| Compound | Space group | Case | Functional | Remark | Result |
|---|---|---|---|---|---|
| monoclinic GeSSe | Cc, No. 9 | - | r2SCAN | - | lowest zone-centre optic mode frequency (negative when imaginary) 69.79 cm-1; mean phonon thermal conductivity κph at a temperature of 300 K 5.331 W/m-K; Tr(κL)/3 at room temperature with zero isotopic mass variance 5.516 W/m-K |
| Mo2N | R-3m | at 8 GPa | WC | - | lowest zone-centre optic mode frequency (negative when imaginary) 145.7 cm-1 |
| beta-BMo | - | +3.6% biaxial strain in the (100) plane | vdW-DF3-opt2 | - | lowest zone-centre optic mode frequency (negative when imaginary) 177.9 cm-1 |
| monoclinic Se₄Sn₃ | C2/m, No. 12 | - | r2SCAN | - | lowest zone-centre optic mode frequency (negative when imaginary) 48.12 cm-1 |
| tetragonal Bi₂OS₂ | P4/nmm, No. 129 | +3% biaxial strain in the (110) plane, other dimensions held | HSE06+D3 | - | lowest zone-centre optic mode frequency (negative when imaginary) -119.0 cm-1 |
| rhombohedral GaIn₄P₂Sb₃ | R3m, No. 160 | +1.6% biaxial strain in the (0001) plane | PET-OMat-S (machine-learned potential) | - | lowest zone-centre optic mode frequency (negative when imaginary) 24.88 cm-1 |
| orthorhombic MoPt₄Ta | Pmmm, No. 47 | - | r2SCAN | - | lowest zone-centre optic mode frequency (negative when imaginary) 75.68 cm-1 |
| rhombohedral KMg₄Sb₃ | R3̄m, No. 166 | - | PBEsol | - | lowest zone-centre optic mode frequency (negative when imaginary) 48.88 cm-1 |
| rhombohedral Ge₅Si₃ | R3m, No. 160 | +2.4% uniaxial strain along [11-20] | PBEsol | - | lowest zone-centre optic mode frequency (negative when imaginary) 55.91 cm-1 |
| Cs3Rb5S4 | Pm | - | PET-OMAD-S (machine-learned potential) | - | lowest zone-centre optic mode frequency (negative when imaginary) 28.10 cm-1 |
| rhombohedral As₃Ga₇N₂P₂ | R3m, No. 160 | +1.5% biaxial strain in the (0001) plane, other dimensions held | PET-OMat-S (machine-learned potential) | - | lowest zone-centre optic mode frequency (negative when imaginary) 36.57 cm-1 |
| tetragonal Be₄CdTe₅ | I4̄m2, No. 119 | +1.6% uniaxial strain along [001], other dimensions held | PET-OMat-S (machine-learned potential) | - | lowest zone-centre optic mode frequency (negative when imaginary) 42.53 cm-1 |
| monoclinic BiCaClS₂ | C2/m, No. 12 | - | r2SCAN | - | lowest zone-centre optic mode frequency (negative when imaginary) 31.90 cm-1; relative permittivity εr (electronic contribution, averaged over directions) 5.314; isotropically averaged refractive index n(λ → ∞) 2.305 |
| trigonal AsGaSiTe | P3m1, No. 156 | - | SevenNet-l3i5+D3(BJ) (machine-learned potential) | - | lowest zone-centre optic mode frequency (negative when imaginary) 56.29 cm-1 |
| trigonal AlB₇N₈ | P3m1, No. 156 | - | PBEsol | - | lowest zone-centre optic mode frequency (negative when imaginary) 126.8 cm-1; mean phonon thermal conductivity κph at a temperature of 300 K 260.1 W/m-K; κL (⊥ c, 300 K) 336.8 W/m-K; κph ∥ c at room temperature 106.8 W/m-K; Tr(κL)/3 at room temperature with zero isotopic mass variance 343.8 W/m-K |
| InAl2P2As | P3m1 | - | PET-MAD-S 1.6+D3(BJ) (machine-learned potential) | - | lowest zone-centre optic mode frequency (negative when imaginary) 55.92 cm-1 |
| Ba3SrTaNbSe9 | P3m1 | - | PBEsol | - | lowest zone-centre optic mode frequency (negative when imaginary) -93.43 cm-1 |
| trigonal Mn₈SeTe₇ | P3m1, No. 156 | - | PBEsol | not the ground state | lowest zone-centre optic mode frequency (negative when imaginary) 14.81 cm-1 |
| Ag2ZnSiS3Se | Cm | on the lattice of Ag2CdSiS3Se | HSE06 | - | lowest zone-centre optic mode frequency (negative when imaginary) 50.41 cm-1 |
| monoclinic KLiS₂Sn | C2/m, No. 12 | at 3 GPa | PBEsol | - | lowest zone-centre optic mode frequency (negative when imaginary) 26.93 cm-1 |
| hexagonal Ga₃NiPt₂Zr₃ | P6̄2m, No. 189 | - | PET-OMat-S (machine-learned potential) | - | lowest zone-centre optic mode frequency (negative when imaginary) 102.6 cm-1 |
| monoclinic Ga₂In₃P₂Sb₃ | C2, No. 5 | +1.6% biaxial strain in the (010) plane, other dimensions held | r2SCAN | - | lowest zone-centre optic mode frequency (negative when imaginary) 62.15 cm-1 |
| tetragonal Al₂CO | P4̄m2, No. 115 | +2% biaxial strain in the (001) plane | r2SCAN | - | lowest zone-centre optic mode frequency (negative when imaginary) 315.7 cm-1; mean phonon thermal conductivity κph at a temperature of 300 K 46.57 W/m-K; κL (⊥ c, 300 K) 53.68 W/m-K; κph ∥ c at room temperature 32.35 W/m-K; Tr(κL)/3 at room temperature with zero isotopic mass variance 46.66 W/m-K |
| rhombohedral Cl₆KV | R3̄, No. 148 | - | r2SCAN | - | lowest zone-centre optic mode frequency (negative when imaginary) 46.13 cm-1 |